Ag$_2$HgSnS$_2$Se$_2$ (No. 42) (-2.4% isotropic strain within the (001) plane) was studied in hybrid DFT (HSE06), where its calculated smallest direct gap equals 0.678 eV, its energy relative to the unstrained cell equals 5.005 meV/atom and its mean in-plane stress, positive in tension equals -1.233 GPa.
LaPdAu$_2$ (No. 160) was studied in DFT (r2SCAN), where its density equals 11.92 g/cm³, its mean distance to the nearest neighbour equals 2.819 Å, its lattice constant a equals 4.667 Å, its lattice constant c equals 14.16 Å and its mean distance from the Au site to its first shell of neighbours equals 2.947 Å.
Within DFT (r2SCAN), CaMgSi (No. 129) is found to have a formation energy of -0.48 eV per atom.
Within DFT (r2SCAN), WPd$_4$ (No. 87) is found to have a lattice constant a of 6.215 Å, a lattice constant c of 3.831 Å, a density of 13.68 g/cm³, a mean distance to the nearest neighbour of 2.714 Å and a mean distance from Pd to its 12 nearest neighbours of 2.760 Å.
HfTiCu (No. 129) was studied in DFT (LDA), where its density of states within about 0.2 eV of the Fermi level equals 0.653 states/eV per atom.
Within MACE-MPA-0 (machine-learned potential), RhSn$_2$ (No. 140) (+1% isotropic strain within the (110) plane) (remark: without LO-TO splitting) is found to have a highest zone-center phonon frequency of 153 cm⁻¹.
Within SCAN, MgCuGa (No. 107) (remark: doubtful: it includes the strain energy of another functional's geometry) is found to have a formation energy of -0.14 eV per atom.
Within WC, CaSnSe$_2$ (No. 166) is found to have a mean electron effective mass of 0.19 electron masses.